Simulation summary

Crystal & Symmetry & System & Method & Remark & Effective mass of electrons [m_e] & measured \\
\hline
CrMoO6 & - & sheet, +1% equibiaxial in-plane strain & r2SCAN & - & 1.11 & - \\
CaCdF4 & R-3m & +1.5% biaxial strain in the (10-10) plane & GLLB-SC & - & 0.70 & - \\
NaInI2O6 & Pc, #7 & biaxially strained by +1.5% in the (001) plane, cell otherwise fixed & PBEsol & doubtful & 1.20 & - \\
HfTi3O8 & C222 & -3% biaxial strain in the (001) plane & GLLB-SC & - & 0.87 & - \\
Ba3SnTi2O9 & P4/mmm, #123 & at 16 GPa & PBE & - & 0.62 & - \\
Cs2SnBrClI4 & I4mm, #107 & biaxially strained by +3% in the (001) plane, cell otherwise fixed & PBEsol & - & 0.32 & - \\
InScO3 & R3m & - & PBE & - & 0.29 & - \\
hafnium silicate (HfSiO4) & C2, #5 & at 3 GPa & LDA & doubtful & 0.90 & - \\
Mg4S2SeTe & P3m1, #156 & - & PBEsol & - & 0.23 & - \\
ScGaAlN3 & P3m1 & - & MS2 & - & 0.48 & - \\
Ba2TiSnO6 & P4/mmm & +1.5% uniaxial strain along [100] & LDA & - & 0.63 & - \\
LaYAl2O6 & P4/mmm & at 7.5 GPa & PBE & - & 0.51 & - \\
SrAl2ZrO6 & P4/mmm, #123 & - & SCAN & - & 0.64 & - \\
InGa2Al3N6 & Cm, #8 & - & PBE & - & 0.21 & - \\
AgGaSSe & C2, #5 & ordered C2 structure & AM05 & - & 0.08 & - \\
SrSnO2 & P4mm, #99 & - & rev-vdW-DF2 & - & 0.39 & - \\
SnGe3SeTe3 & Cm, #8 & - & LDA & doubtful: the gap is so narrow that the bands may be inverted & 0.21 & - \\
germanium difluoride (GeF2) & Pnma, #62 & uniaxial ε_[010] = +3%, ε⊥ = 0 & rev-vdW-DF2 & - & 1.05 & - \\
titanium dioxide (TiO2) & P3121, #152 & - & PBE & - & 1.19 & TiO2 (anatase, I41/amd): electron mass 1 m_e (single crystal) \\
ordered HfS0.5Se1.5 & - & sheet & r²SCAN+rVV10 & doubtful & 0.39 & - \\
Cu4In3GaO8 & C2/m, #12 & - & PBEsol & - & 0.47 & - \\
Ba3HfTi2O9 & Cmmm, #65 & - & PBE & - & 0.68 & - \\
AlVC2 & R3m, #160 & - & revPBE & - & 0.67 & - \\
anti-Ruddlesden-Popper Ca4Sb2O & I4/mmm & -0.8% biaxial strain in the (001) plane & GLLB-SC & - & 0.25 & - \\